According to rVV10, Sn2ZrSe6 in C2/m has a V/N of 26.9 Å³ per atom.